{"formula": "FeRuLaSi2", "sg": "No. 119", "xc": "hybrid DFT (HSE06)", "formation enthalpy [eV atom⁻¹]": -0.57}
{"formula": "ordered AgPdSb0.5As0.5", "sg": "No. 99", "xc": "hybrid DFT (HSE06)", "formation enthalpy [eV atom⁻¹]": -0.18}
{"formula": "MgCdZn2O4", "sg": "Cmmm", "xc": "DFT (PBEsol)", "formation enthalpy [eV atom⁻¹]": -1.59}
{"formula": "ordered BaS0.2Se0.8", "sg": "No. 71", "xc": "DFT (r2SCAN)", "formation enthalpy [eV atom⁻¹]": -2.39}
{"formula": "Au3Cu", "sg": "P21/m", "xc": "DFT (PBEsol)", "formation enthalpy [eV atom⁻¹]": -0.02, "experimental value": "Au3Cu (phase not stated): formation enthalpy = -16.1 kJ/mol, or -0.0417 eV/atom (298 K)"}
{"formula": "GeGa2S4", "sg": "I-4m2", "xc": "PET-OMAD-S (machine-learned potential)", "formation enthalpy [eV atom⁻¹]": -0.40}
{"formula": "AlCo6", "sg": "No. 148", "xc": "DFT (r2SCAN)", "formation enthalpy [eV atom⁻¹]": -0.10}
{"formula": "rutile TaO2", "sg": "No. 136", "xc": "RPA@r2SCAN", "formation enthalpy [eV atom⁻¹]": -2.71}
{"formula": "Zn3Cd2Mg2S7", "sg": "No. 8", "xc": "DFT (r2SCAN)", "formation enthalpy [eV atom⁻¹]": -1.11}
{"formula": "MnTiO4", "sg": "No. 14", "xc": "BEEF-vdW", "remark": "doubtful: it includes the strain energy of another functional's geometry", "formation enthalpy [eV atom⁻¹]": -2.37}
{"formula": "Ba2PdCu3Ga4", "sg": "P-4m2", "xc": "WC", "remark": "doubtful: it includes the strain energy of another functional's geometry", "formation enthalpy [eV atom⁻¹]": -0.34}
{"formula": "Au3Li4Sb", "sg": "No. 139", "xc": "DFT (LDA)", "formation enthalpy [eV atom⁻¹]": -0.56}
{"formula": "NbCo4Ge3", "sg": "I4/mmm", "xc": "hybrid DFT (HSE06)", "remark": "doubtful: it relaxed to a cell whose proportions differ from the given one's by over 8%", "formation enthalpy [eV atom⁻¹]": -0.13}
{"formula": "ZnCuAgSiSe4", "sg": "No. 82", "xc": "optPBE-vdW", "formation enthalpy [eV atom⁻¹]": -0.36}
{"formula": "BiZrSr2O6", "sg": "No. 14", "xc": "DFT (r2SCAN)", "formation enthalpy [eV atom⁻¹]": -2.78}
{"formula": "YGe2", "sg": "I41/amd", "xc": "PET-OMat-S (machine-learned potential)", "formation enthalpy [eV atom⁻¹]": -0.53}